DFT results

1. HfO2 glass, reaction Hf-O + H2S → Hf-SH + H-O of one molecule with one Hf-O bond, minimum over the sampled bonds of this type: rev-vdW-DF2 on r2SCAN+rVV10 geometries (remark: barely checked against measurements; a learned potential made the glass; probably about 0.2 eV too low, to judge by coupled cluster on molecules; the search is unsure in glasses with a metal; the molecule may have easier ways to react; the attacked bond doesn't fully break; a higher saddle may lie on the way) E(TS) − E(free molecule) − E(empty glass) 1.37 eV
2. dried amorphous SiO2, with strained, exposed Si and 1.4 free OH per nm², reaction O-H* + InMe3 → O-InMe2* + CH4 (first ligand exchange), 1.45 nm² supercell: RPBE//r2SCAN+rVV10 (remark: r2SCAN+rVV10 missed its lab check on barriers; one patch of a glass that a learned potential made) transition-state energy relative to the separated reactants 0.71 eV, reverse activation barrier Ea,r with respect to the adsorbed products 1.49 eV